Computed values

- Si0.5Ge0.5(100)-(2×1), with one H on each dimer atom, etch step (*Ge)(*GeH)(*Si)SiF + HF(g) + H2O(g) → (*Ge)(*Si)SiF2 + *GeH2 + H2O(g) (HF breaking the Si-Ge dimer bond, with H2O as the proton's relay), at a site where one Si atom starts bonded to F at 1.61, Si at 2.36, Ge at 2.39, Ge at 2.45 Å, 1.22 nm² cell: ωB97M-V//r²SCAN+rVV10 (remark: not checked against measurements; one random arrangement of the alloy) joint adsorption energy of both molecules prior to reaction, with negative values for bound states -0.85 eV, energy of reaction between the separated reactants and the separated products -1.57 eV, ΔE_rxn (separated reactants → adsorbed products, before desorption) -1.78 eV, desorption energy (E_des) of the gas-phase product 0.22 eV
- (0001) face of alpha-quartz SiO2 bearing 9.7 geminal silanols per square nanometer, etch step (*O)Si(OH)3 + H2O(g) + NH3(g) → *OH + NH3(g) + Si(OH)4(g) (H2O breaking the last Si-O back bond, with NH3 as the proton's relay; once the site has reacted with 1 H2O), 1.44 nm² cell: r²SCAN+rVV10 (remark: not checked against measurements) simultaneous adsorption energy of both reactant molecules (below zero when bound) -1.31 eV
- (100) silicon with a 2×1 dimer reconstruction and every dimer atom singly H-terminated, etch step (*Si)2(*SiH)SnF + HF(g) + H2O(g) → (*Si)2SnF2 + *SiH2 + H2O(g) (HF breaking the Sn-Si dimer bond, with H2O as the proton's relay; Sn in place of the reacting Si atom), 1.18 nm² cell: rev-vdW-DF2//r²SCAN+rVV10 (remark: not checked against measurements) simultaneous adsorption energy of both reactant molecules (below zero when bound) -1.02 eV, net energy change from isolated reactants to isolated products -0.49 eV, ΔE (separated reactants → adsorbed products) -0.87 eV, desorption energy of the gas-phase product 0.38 eV
- (100) germanium with a 2×1 dimer reconstruction and every dimer atom singly H-terminated, etch step (*Ge)2(*GeH)GeH + H2O(g) + NH3(g) → (*Ge)2(*GeH)Ge(OH) + H2(g) + NH3(g) (H2O replacing H, with NH3 as the proton's relay), 1.28 nm² cell: r²SCAN+rVV10 (remark: not checked against measurements) simultaneous adsorption energy of both reactant molecules (below zero when bound) -0.72 eV, net energy change from isolated reactants to isolated products -0.01 eV, ΔE (separated reactants → adsorbed products) -0.46 eV, energy cost of releasing both volatile products from the surface into the gas phase 0.45 eV
- β-Si3N4(0001) slab capped with 6.0 NH2/nm² and 6.0 NH/nm², etch step (*N)2(*NH)Ti(NH2) + HF(g) + H2O(g) → (*N)2(*NH)TiF + H2O(g) + NH3(g) (HF replacing NH2, with H2O as the proton's relay; Ti in place of the reacting Si atom), 1.50 nm² cell: rev-vdW-DF2//r²SCAN+rVV10 (remark: not checked against measurements) simultaneous adsorption energy of both reactant molecules (below zero when bound) -1.28 eV, net energy change from isolated reactants to isolated products -1.30 eV, ΔE (separated reactants → adsorbed products) -2.03 eV, energy cost of releasing both volatile products from the surface into the gas phase 0.73 eV
- AlN(10-10) with adsorbed NH2 (one per top Al) and H (one per top N), reaction N-AlMe(OiPr)* + NH3 + NH3 → N-Al(NH2)(OiPr)* + CH4 + NH3 (co-reactant's ligand exchange; following N-H* + AlMe2(OiPr) → N-AlMe(OiPr)* + CH4; the grafted Al is bonded to one N and one NH2 of the surface), 0.93 nm² cell: r²SCAN+rVV10 (remark: not checked against measurements) energy of co-adsorbing both molecules ahead of reaction (negative when bound) -0.91 eV, E(separated products) − E(separated reactants) -0.24 eV, best-site reaction energy including product desorption, from separated reactants to separated products (best of the sites found) -1.11 eV, ΔE_rxn from the separated reactants to the adsorbed products, prior to desorption -0.94 eV, energy cost of releasing both volatile products from the surface into the gas phase 0.71 eV
- hydroxylated m-HfO2(-111) with 2.3 terminal and 2.3 bridging OH plus 2.3 H2O per nm², etch step *Hf + *OH + HF(g) + NH3(g) → *Hf-F + H2O(g) + NH3(g) (HF turning OH into H2O, with NH3 as the proton's relay), 1.31 nm² cell: r²SCAN+rVV10 (remark: not checked against measurements) joint adsorption energy of both molecules prior to reaction, with negative values for bound states -2.19 eV, energy of reaction between the separated reactants and the separated products -0.29 eV, energy of the separated products relative to the separated reactants, at the most favourable site found -0.50 eV
- 4H-SiC(0001) with a monolayer of H (one on each outermost Si atom), etch step (*C)3SiH + HF(g) + H2O(g) → (*C)3SiF + H2(g) + H2O(g) (HF replacing H, with H2O as the proton's relay), 0.98 nm² cell: rev-vdW-DF2//r²SCAN+rVV10 (remark: not checked against measurements; on the hexagonally stacked one of this polytype's two terraces) simultaneous adsorption energy of both reactant molecules (below zero when bound) -0.61 eV, net energy change from isolated reactants to isolated products -1.27 eV, ΔE (separated reactants → adsorbed products) -1.51 eV, energy cost of releasing both volatile products from the surface into the gas phase 0.24 eV